Calculated properties

Crystal	Space group	Theory	Result	lab value
RuCoAs2	Pmn2_1, #31	DFT (r2SCAN)	density ρ 8.95 g/cm³; formation energy with respect to competing phases 87 meV atom⁻¹; atomisation energy per atom 4.44 eV/atom; DOS at the Fermi level 0.28 per eV per atom	-
Mo3Zn2Tl2O12	P2_13, #198	DFT (r2SCAN)	density ρ 5.47 g/cm³; formation energy with respect to competing phases 11 meV atom⁻¹; atomisation energy per atom 4.92 eV/atom	-
LaCaAsTe	P4_2/mmc, #131	r2SCAN+rVV10	density ρ 5.17 g/cm³; formation energy with respect to competing phases 44 meV atom⁻¹; atomisation energy per atom 4.84 eV/atom	-
SnNi2Sb	Pmmn, #59	r2SCAN+rVV10	density ρ 8.84 g/cm³; formation energy with respect to competing phases -8 meV atom⁻¹; atomisation energy per atom 4.30 eV/atom; DOS at the Fermi level 0.49 per eV per atom	-
Y3Sc3MoSb2	P-62m	DFT (r2SCAN)	density ρ 5.40 g/cm³; formation energy with respect to competing phases -32 meV atom⁻¹; atomisation energy per atom 4.61 eV/atom; DOS at the Fermi level 0.50 per eV per atom	-
lead sulfide	P4/ncc, #130	r2SCAN+rVV10	density ρ 7.50 g/cm³; formation energy with respect to competing phases 36 meV atom⁻¹; atomisation energy per atom 3.72 eV/atom	PbS (NaCl type, Fm-3m): cohesive energy = 135.9 kcal/mol; PbS (cubic, Fm-3m): density = 7500 kg/m³ (299 K)
Ta12S7	P2/c, #13	DFT (r2SCAN)	density ρ 11.58 g/cm³; formation energy with respect to competing phases 27 meV atom⁻¹; atomisation energy per atom 6.90 eV/atom; DOS at the Fermi level 0.15 per eV per atom	-
Sn2HfMg2Se8	P2_12_12_1, #19	r2SCAN+rVV10	density ρ 5.45 g/cm³; formation energy with respect to competing phases 53 meV atom⁻¹; atomisation energy per atom 3.95 eV/atom	-
PdCu3	I4/mmm	DFT (r2SCAN)	density ρ 9.95 g/cm³; formation energy with respect to competing phases 12 meV atom⁻¹; atomisation energy per atom 4.04 eV/atom; DOS at the Fermi level 0.31 per eV per atom	-
silver	P-3m1, #164	r2SCAN+rVV10	density ρ 9.75 g/cm³; formation energy with respect to competing phases 94 meV atom⁻¹; atomisation energy per atom 3.08 eV/atom; DOS at the Fermi level 0.25 per eV per atom	Ag (Fm-3m): density = 10.5 g/cm³ (bulk), cohesive energy = 284 kJ/mol
AlGaZnNb	I-4m2, #119	DFT (r2SCAN)	density ρ 6.76 g/cm³; formation energy with respect to competing phases 80 meV atom⁻¹; atomisation energy per atom 3.89 eV/atom; DOS at the Fermi level 0.34 per eV per atom	-
VAgO4	C2/c, #15	r2SCAN+U	density ρ 3.79 g/cm³; formation energy with respect to competing phases 127 meV atom⁻¹	-